{"compound": "Si-I", "system": "N_Si–Cᵢ pair, charge -1, C1 symmetry, local vibrational mode: the 4th highest of 5", "method": "DFT (r2SCAN)", "isotope shift of the harmonic wavenumber (¹³C in place of ¹²C at the defect's C) [cm-1]": -19.2}